Computed values

- La2Th3Ge3C [P63/mcm]: r²SCAN formation energy -0.78 eV per atom